GFN1-xTB (tight binding) run on titanium(III) nitride (remark: without LO-TO splitting) finished: highest-frequency Γ mode without LO–TO splitting = 286 cm-1
PET-OMAD-S (machine-learned potential) run on trigonal TaSiC2 (#156) (remark: without LO-TO splitting) finished: highest-frequency Γ mode without LO–TO splitting = 823 cm-1